formula	space group	case	method	remark	ω_max(Γ) [cm⁻¹]
NbTlNa2O4	I-42m	under biaxial strain of -1% in the (001) plane	r2SCAN meta-GGA	without LO-TO splitting	809